At the r2SCAN+rVV10 level, orthorhombic CaAg(010) on top of 6H SiC(10-10) shows a d_min (film–substrate) of 2.32 Å and an interfacial dipole energy of -2.34 eV.
At the r2SCAN+rVV10 level, orthorhombic BiTi8O7(010) on top of loellingite FeAs2(010) shows a d_min (film–substrate) of 2.62 Å and an interfacial dipole energy of -1.78 eV.
At the r2SCAN+rVV10 level, Fm-3m YSe(100) on Pnma Bi2S3(100) shows a d_min (film–substrate) of 2.57 Å and an interfacial dipole energy of -1.49 eV.
At the r2SCAN+rVV10 level, antiperovskite K3AuO(100) on top of orthorhombic AlGaN2(100) [wurtzite (11-20)] shows a d_min (film–substrate) of 1.82 Å.
At the r2SCAN+rVV10 level, rhombohedral RbLaS2(10-14) on top of tetragonal Si3Ge(110) [diamond structure (100)], fit 2 shows a d_min (film–substrate) of 2.16 Å and an interfacial dipole energy of -2.07 eV.
At the r2SCAN+rVV10 level, TiSi2(111) (Fddd) on top of monoclinic Al2O3(100) shows a d_min (film–substrate) of 2.80 Å and an interfacial dipole energy of 0.332 eV.
At the r2SCAN+rVV10 level, tetragonal Ta3B2(100) on top of hexagonal LaSeF(10-10) shows a d_min (film–substrate) of 2.05 Å and an interfacial dipole energy of 0.649 eV.
At the r2SCAN+rVV10 level, cubic LaSe(100) on top of HfO2(001) (Pbca) shows a d_min (film–substrate) of 2.27 Å and an interfacial dipole energy of -1.65 eV.
At the r2SCAN+rVV10 level, cubic YN(100) on top of cubic C(100) shows a d_min (film–substrate) of 2.83 Å and an interfacial dipole energy of -1.30 eV.
According to r2SCAN+rVV10, X1-La2SiO5(10-1) on top of cubic Si(111), fit 2 has a d_min (film–substrate) of 1.71 Å.
At the r2SCAN+rVV10 level, fcc Pb(100) on top of tetragonal BaTe2(112) shows a d_min (film–substrate) of 3.07 Å and an interfacial dipole energy of -0.00625 eV.
According to r2SCAN+rVV10, P63/mmc Re(10-10) on Fm-3m SrS(100), fit 2 has a d_min (film–substrate) of 2.44 Å and an interfacial dipole energy of 2.42 eV.
According to r2SCAN+rVV10, R-3m Ti5Al2C3(0001) on Pnma LaYO3(110) has a d_min (film–substrate) of 2.07 Å and an interfacial dipole energy of 4.16 eV.
At the r2SCAN+rVV10 level, tetragonal TiAl3(001) on top of orthorhombic ZrGeTe4(010) shows a d_min (film–substrate) of 2.64 Å and an interfacial dipole energy of -0.0200 eV.
At the r2SCAN+rVV10 level, hexagonal Sr(10-11) on top of tetragonal K2MgH4(001) shows a d_min (film–substrate) of 2.80 Å and an interfacial dipole energy of 1.67 eV.
According to r2SCAN+rVV10, cubic LuPd(100) on top of SiO2(100) (I-42d), fit 4 has a d_min (film–substrate) of 2.14 Å.
At the r2SCAN+rVV10 level, hexagonal YB2(10-10) on top of orthorhombic Cd2GeAs4(100) shows a d_min (film–substrate) of 2.05 Å and an interfacial dipole energy of 0.739 eV.
At the r2SCAN+rVV10 level, fcc Cu(111) on top of tetragonal BaAu2O4(110) shows a d_min (film–substrate) of 1.89 Å and an interfacial dipole energy of 0.339 eV.
According to r2SCAN+rVV10, Pbcn Mo2C(010) on Imm2 SrSi6N8(010) has a d_min (film–substrate) of 1.93 Å and an interfacial dipole energy of -0.0663 eV.
At the r2SCAN+rVV10 level, monoclinic Ni3Sn4(001) on top of kesterite Cu2ZnGeTe4(001) shows a d_min (film–substrate) of 2.29 Å and an interfacial dipole energy of -0.801 eV.
According to r2SCAN+rVV10, cubic TiRu(110) on top of cubic SiGe(110) has a d_min (film–substrate) of 2.39 Å and an interfacial dipole energy of -0.383 eV.
At the r2SCAN+rVV10 level, hexagonal TiB2(10-12) on top of orthorhombic Na2PtO2(010), fit 3 shows a d_min (film–substrate) of 1.95 Å and an interfacial dipole energy of 0.931 eV.
According to r2SCAN+rVV10, cubic C(110) on top of monoclinic BaBiO3(111) has a d_min (film–substrate) of 1.37 Å.
According to r2SCAN+rVV10, Imm2 Cu2SnTe3(101) on P42/nmc HfO2(101), fit 2 has a d_min (film–substrate) of 2.04 Å and an interfacial dipole energy of -0.0800 eV.